DFT results

At the PBEsol level, LiCu7O4 in C2/m shows a mean distance d_avg of the 2 nearest atoms from the Cu site of 1.832 Å.